First-principles data

cubic InP in F-43m, P-site C in the core of the 30° P-core Shockley partial, Burgers vector 1/6⟨112⟩, line along ⟨110⟩, glide plane (111), core structure: glide set, with its core atoms paired along the line, one defect per 16.7 Å of line
functional: r2SCAN
distance between carbon and its closest atom in the bulk, charge -1: 2.22 Å
q_Löwdin(C), bulk, defect charge -1: -0.84 e

polar orthorhombic (Pca21) HfO2 with Sr on 6.25% of the cation sites and W on 6.25% of the cation sites, stress-free, one quasi-random Hf28Sr2W2O64 cell
functional: r2SCAN+rVV10
one third of the trace of the static dielectric tensor at fixed strain: 23.5
κ along the long axis a (static, fixed strain): 20.4
ε22(0), electronic plus ionic, at fixed strain: 25.8
clamped static relative permittivity along the polar axis c: 24.1

alpha-quartz SiO2, Ge–Ga complex (Ge(Si)–Ga(Si)), charge 0, spin 1/2, about C1 symmetry, nucleus: O with 1 Si at 1.60 Å and 1 Ga at 1.78 Å, 2.75 Å from the atom with the most spin
functional: PBEsol on HSE06 geometries
remark: HSE06, which gave the structure, may spread the hole too far
¹⁷O isotropic hyperfine coupling constant: -7.34 MHz
electron–nuclear dipolar coupling constant T for ¹⁷O (A∥ = A_iso + 2T): -21.6 MHz
¹⁷O quadrupole coupling constant: -3.60 MHz
Voronoi spin population of the atom: 0.139 electrons

amorphous GaZnO_x (Ga/Zn = 2/1), O atom (bonded to 1 Ga and 3 Zn; 2.68 Å from the defect) at an O vacancy holding two H (charge 0; as two H on metals; the missing O was bonded to 2 Ga and 2 Zn; nearest metals Zn at 1.7 Å, Ga at 2.0 Å, Ga at 2.2 Å, Zn at 2.4 Å and Zn at 3.5 Å)
functional: HSE06 on r2SCAN geometries
remark: such values missed their lab check; a learned potential made the glass
¹⁷O C_Q: 2.01 MHz

elementary reaction SiH3Cl* → SiH2Cl* + H* on the Si-terminated (111) surface of C54-phase TiSi2 at a preadsorbed Br coverage of 8.8 nm⁻², 1.36 nm² cell
functional: harmonic transition-state theory on optB88-vdW//rev-vdW-DF2
remark: the same calculation in rev-vdW-DF2 missed its lab check on clean surfaces' barriers; the surface itself rearranges; the layer rearranges into a lower form than its reference; the layer has a lower arrangement that the search missed; the barrier may be too high, as the path starts above the reactants' lowest state; counts from the reactant's rearranged layer; the top may be too high, as its layer is in a higher form than the reactant's; the search may have missed a lower arrangement of the layer; may include a further rebuilding of the surface; the layer is metastable
200 °C forward rate constant, log10(k/s⁻¹): -9.7
300 °C forward rate constant, log10(k/s⁻¹): -6.1
400 °C forward rate constant, log10(k/s⁻¹): -3.5

InAl3P4 in P-43m, Mg on Al's site, an ordered alloy
functional: DD-RSH-CAM
remark: not converged with the cell's size; this method missed its lab check
acceptor level (-1/0) above Ev: 0.20 eV
acceptor level (-1/0) below Ec: 2.35 eV

a-InGaZnO4 slab with a surface OH concentration of 6.9 per nm², reaction O-H* + AlMe2(OiPr) → O-AlMe(OiPr)* + CH4 (first ligand exchange), 1.16 nm² cell
functional: transition-state theory on HSE06-D3(BJ)//r2SCAN+rVV10
remark: r2SCAN+rVV10 missed its lab check on barriers; one patch of a glass that a learned potential made
log10 of the rate constant (s⁻¹) for reaction from the adsorbed state at 100 °C: 1.8
log10 of the rate constant (s⁻¹) for reaction from the adsorbed state at 200 °C: 4.2
log10 of the rate constant (s⁻¹) for reaction from the adsorbed state at 300 °C: 5.8
log10 of the rate constant (s⁻¹) for reaction from the adsorbed state at 400 °C: 6.9

reaction Mo(CH2CHCH2)Cp(CO)2* → Mo(CH2CCH2)Cp(CO)2* + H* on Mo(321) precovered with 6.6 CO per nm², 1.67 nm² cell
functional: RPBE//rev-vdW-DF2
remark: the barrier may be far too high, as the path may not begin at the reactant's lowest pose; the clean surface was searched harder than the layer
transition-state destabilisation relative to the clean surface, both energies referenced to the gas (positive = less stable): 2.61 eV

BSG (Si30B8O72, B:Si = 4:15), reaction Si-O + NH3 → Si-NH2 + H-O of one molecule with one Si-O bond, at one 1.61 Å bond picked as typical, with the attacked Si bonded to 4 O, and the leaving O to 2 Si at an angle of 148° to the bond
functional: rev-vdW-DF2 on r2SCAN+rVV10 geometries
remark: not checked against measurements; the glass is a bond-switching model
E(pre-reaction complex) − E(empty glass) − E(free molecule): -0.43 eV

amorphous HfO2 bearing 6.7 OH groups per square nanometer, surface Hf atom (bonded to 6 O, and to O of the adsorbate; 3.0 Å below the adsorbate-free surface's top heavy atom) beside the adsorbed product of the step O-H* + Ti(OiPr)4 → O-Ti(OiPr)3* + iPrOH, coverage 0.84 per nm²
functional: r2SCAN on r2SCAN+rVV10 geometries
remark: one small patch, and a learned potential made the glass; the product may have lower forms
ground-state Bader charge of Hf: 2.69 e
atoms-in-molecules (AIM) charge on Hf with the core vacancy present and its charge counted: 2.82 e

substitutional indium on an tungsten site in a-W39Si23N38, mean over sites
functional: r2SCAN
remark: not checked against measurements; a learned potential made the glass; some hops differ from the host atom's; only 1 site gave a value; sites were chosen for an easy hop of the host's atom
vacancy-assisted diffusion activation energy measured from the W self-diffusion value (difference of migration barriers, less the binding to the vacancy): -0.75 eV

Si0.5Ge0.5(100)-(2×1), with one Cl on each dimer atom, etch step (*GeCl)(*Si)2SiCl + HCl(g) → (*GeCl)(*Si)SiCl2 + *SiH (HCl breaking the Si-Si back bond), at the Si that starts bonded to Cl at 2.05, Si at 2.34, Si at 2.36 and Ge at 2.47 Å, whose 2.36 Å bond breaks, 1.22 nm² cell
functional: rev-vdW-DF2//r2SCAN+rVV10
remark: not checked against measurements; one random arrangement of the alloy
ΔE_ads prior to reaction (< 0 when bound): -0.15 eV
reaction energy from separated reactants to product: -0.08 eV

amorphous mixed oxide of indium, gallium and zinc in the atomic proportions 3:1:1, In atom (neighbours O at 2.04, 2.05, 2.09, 2.10 and 2.45 Å; nearest metal Ga at 2.92 Å; 2.27 Å from the defect) at an O vacancy (charge +2; the missing O was bonded to 2 In and 1 Ga; nearest metals Ga at 1.7 Å, In at 2.1 Å, In at 2.3 Å, In at 3.2 Å and Ga at 3.3 Å)
functional: r2SCAN
remark: such values missed their lab check, which had only other elements; a learned potential made the glass
indium-115 quadrupolar coupling C_Q: 192 MHz
electric-field-gradient (EFG) asymmetry η: 0.44

reaction of adsorbed H2 with adsorbed Cl to give adsorbed HCl and adsorbed H on the Si-terminated (110) surface of Mo5Si3
functional: r2SCAN+rVV10//rev-vdW-DF2
remark: not checked against measurements
reaction energy with each species adsorbed separately: 0.88 eV

hydrogenated amorphous silicon carbide (SiC:H) with 42% H (modelled as Si40C44H60), reaction Si-C + H2S → Si-SH + H-C of one molecule with one Si-C bond, at one 1.9 Å bond picked for a low transition state, with the attacked Si bonded to 4 C, and the leaving C to 4 Si at angles of 86°, 121° and 122° to the bond, with the molecule beside it, before it reacts
functional: r2SCAN+rVV10
remark: the glass is a bond-switching model
Si–C distance (attacked atom to leaving atom): 1.90 Å
Si–S_mol distance at the attacked Si: 3.19 Å
interatomic distance between the reacting molecule's S and the migrating H: 1.34 Å
distance d(C–H) between the leaving and transferred atoms: 4.40 Å

atomic N adsorbed on fluorinated bixbyite Y2O3(111), with 9.3 F per nm², coverage 0.52 per nm²
functional: r2SCAN+rVV10
remark: one of several forms of this termination; a bond of the surface opens
surface deformation energy: 3.15 eV
interaction energy between the deformed adsorbate and the deformed surface: -4.73 eV
E_ads,nl (nonlocal dispersion part of the adsorption energy): -0.10 eV
ΔZPE_ads: 0.10 eV
maximum adsorbate vibrational wavenumber (harmonic approximation): 1226 cm^-1